Simulation summary

crystal & system & method & remark & result \\
\hline
MoI$_3$* dissociation to MoI$_2$* and I* on Mo/Si-terminated t-MoSi$_2$(110) & - & optB88-vdW//rev-vdW-DF2 & the same calculation in rev-vdW-DF2 missed its lab check; the saddle has no imaginary mode on a rigid slab & E$_{TS}$ − E$_{IS}$, with the adsorbed reactant as initial state 0.57 eV \\
decomposition of surface-bound CHCHO to surface-bound C$_2$H$_2$ and oxygen adatom on Mo(111) & - & optB88-vdW//rev-vdW-DF2 & the same calculation in rev-vdW-DF2 missed its lab check & E$_{TS}$ − E$_{IS}$, with the adsorbed reactant as initial state 0.77 eV \\
the reaction CNH* → NH* + C* on W(110) & - & r2SCAN+rVV10//rev-vdW-DF2 & the same calculation in rev-vdW-DF2 missed its lab check & E$_{TS}$ − E$_{IS}$, with the adsorbed reactant as initial state 0.99 eV \\
bond scission of adsorbed SiH$_2$OCH$_3$ that gives CH$_3$O* and SiH$_2$* on the Si-terminated (10-12) surface of TaSi$_2$ & - & RPBE//rev-vdW-DF2 & the surface itself rearranges & E$_{TS}$ − E$_{IS}$, with the adsorbed reactant as initial state 0.23 eV \\
the reaction H2* → 2 H* on Ir(111) precovered with 23.3 B per nm² & 1.03 nm² cell & rev-vdW-DF2 & this method missed its lab check on clean surfaces' barriers; the search may have missed a lower arrangement of the layer & E$_{TS}$ − E$_{IS}$, with the adsorbed reactant as initial state 0.31 eV; reverse activation barrier from the separately adsorbed products 1.73 eV; TS energy vs. gas-phase reactant 0.22 eV \\
the reaction Al(CH3CH(CH2)CH3)F* → AlF* + CH3CH(CH2)CH3* on Al-terminated RuAl(100) & - & optB88-vdW//rev-vdW-DF2 & the same calculation in rev-vdW-DF2 missed its lab check & E$_{TS}$ − E$_{IS}$, with the adsorbed reactant as initial state 0.80 eV \\
the reaction CH3CHNCH3* → CH3CNCH3* + H* on Ni/Si-terminated NiSi(111) & - & RPBE//rev-vdW-DF2 & - & E$_{TS}$ − E$_{IS}$, with the adsorbed reactant as initial state 0.57 eV; TS energy vs. gas-phase reactant -0.49 eV \\
the reaction CH3NH* → CH2NH* + H* on Al-terminated Al3Ta(110) & - & RPBE//rev-vdW-DF2 & - & E$_{TS}$ − E$_{IS}$, with the adsorbed reactant as initial state 2.12 eV \\
AlH$_3$(N(CH$_3$)$_3$)(ads) → AlH$_2$(N(CH$_3$)$_3$)(ads) + H(ads) on Cu(111) & - & RPBE//rev-vdW-DF2 & it probably has a faster way to split & E$_{TS}$ − E$_{IS}$, with the adsorbed reactant as initial state 0.12 eV; TS energy vs. gas-phase reactant -0.42 eV \\
surface step NO(ads) → N(ads) + O(ads) on C54-phase TiSi$_2$(111) with Si termination & - & optB88-vdW//rev-vdW-DF2 & the same calculation in rev-vdW-DF2 missed its lab check & E$_{TS}$ − E$_{IS}$, with the adsorbed reactant as initial state 0.02 eV \\
decomposition of surface-bound CH$_3$C(C)C(CH$_2$)(CH$_3$)O to surface-bound CH$_3$C(C)C(CH)(CH$_3$)O and hydrogen adatom on Ru(0001) & - & r2SCAN+rVV10//rev-vdW-DF2 & the same calculation in rev-vdW-DF2 missed its lab check & E$_{TS}$ − E$_{IS}$, with the adsorbed reactant as initial state 0.63 eV \\
NiO(acac)* → NiO* + acac* on Ni(111) & acac: acetylacetonate & r2SCAN+rVV10//rev-vdW-DF2 & the same calculation in rev-vdW-DF2 missed its lab check; the saddle has no imaginary mode on a rigid slab; DFT didn't follow the whole path & E$_{TS}$ − E$_{IS}$, with the adsorbed reactant as initial state 0.71 eV \\
reaction acac* → CH$_3$CCHC(CH$_3$)O* + O* on Co/Si-terminated CoSi(100) & acac: acetylacetonate & rev-vdW-DF2 & this method missed its lab check; the barrier may be too low, as DFT didn't follow the whole path & E$_{TS}$ − E$_{IS}$, with the adsorbed reactant as initial state 0.83 eV \\
dissociation of adsorbed SiClCH2CHCH2 into adsorbed CH2CHCH2 and SiCl on the Si-terminated CoSi2(111) surface & - & optB88-vdW//rev-vdW-DF2 & the same calculation in rev-vdW-DF2 missed its lab check & E$_{TS}$ − E$_{IS}$, with the adsorbed reactant as initial state 1.08 eV \\
dissociation of adsorbed CH$_2$NH$_2$ into CHNH$_2$* and H* on Al-terminated Al$_3$Ti(110) & - & r2SCAN+rVV10//rev-vdW-DF2 & the same calculation in rev-vdW-DF2 missed its lab check & E$_{TS}$ − E$_{IS}$, with the adsorbed reactant as initial state 1.06 eV \\
Ni(CH$_3$NC(CH$_3$)NCH$_2$)* → Ni* + CH$_3$NC(CH$_3$)NCH$_2$* over the Al/Ni-terminated NiAl (110) surface & - & rev-vdW-DF2 & this method missed its lab check & E$_{TS}$ − E$_{IS}$, with the adsorbed reactant as initial state 0.52 eV \\
dissociation of adsorbed TiHN into adsorbed TiN and H on N/Ti-terminated TiN(100) & - & RPBE//rev-vdW-DF2 & - & E$_{TS}$ − E$_{IS}$, with the adsorbed reactant as initial state 1.41 eV \\
CHNH* decomposition to CH* and NH* over the N-terminated (10-11) facet of epsilon-TaN & - & RPBE//rev-vdW-DF2 & - & E$_{TS}$ − E$_{IS}$, with the adsorbed reactant as initial state 1.74 eV \\
SiCH3(ads) → CH3(ads) + Si(ads) on Ni-terminated δ-Ni2Si(100) (axes b < a < c) & - & RPBE//rev-vdW-DF2 & the surface itself rearranges & E$_{TS}$ − E$_{IS}$, with the adsorbed reactant as initial state 0.94 eV \\
chlorine transfer from adsorbed HfCl$_2$ to the Si-terminated HfSi(210) surface (b < c < a setting) to form adsorbed HfCl & - & optB88-vdW//rev-vdW-DF2 & the same calculation in rev-vdW-DF2 missed its lab check & E$_{TS}$ − E$_{IS}$, with the adsorbed reactant as initial state 1.35 eV \\
reaction (Cp)* → CHCHCHCHCH* on Si-terminated NiSi2(111) & - & optB88-vdW//rev-vdW-DF2 & the same calculation in rev-vdW-DF2 missed its lab check & E$_{TS}$ − E$_{IS}$, with the adsorbed reactant as initial state 1.69 eV \\
cleavage of adsorbed CHCCCH into 2 surface-bound CHC fragments on the silicon-terminated (011) surface of IrSi (unit cell with b < a < c) & - & optB88-vdW//rev-vdW-DF2 & the same calculation in rev-vdW-DF2 missed its lab check; the barrier may be too low, as DFT didn't follow the whole path & E$_{TS}$ − E$_{IS}$, with the adsorbed reactant as initial state 1.74 eV; TS energy vs. gas-phase reactant -1.07 eV \\
reaction Ti(N(CH3)2)3(Cp)* → Ti(N(CH3)2)2(Cp)* + N(CH3)2* on Al-terminated γ-TiAl(110) & - & r2SCAN+rVV10//rev-vdW-DF2 & the same calculation in rev-vdW-DF2 missed its lab check; the energy of spin polarization is rev-vdW-DF2's; the slab's lower magnetic state isn't used & E$_{TS}$ − E$_{IS}$, with the adsorbed reactant as initial state 0.74 eV; TS energy vs. gas-phase reactant -0.40 eV \\
decomposition of chemisorbed or physisorbed Al(CH$_3$)$_2$ClI to surface-bound Al(CH$_3$)$_2$I and Cl on Al/Sc-terminated Al$_3$Sc(111) & - & optB88-vdW//rev-vdW-DF2 & the same calculation in rev-vdW-DF2 missed its lab check & E$_{TS}$ − E$_{IS}$, with the adsorbed reactant as initial state 0.30 eV \\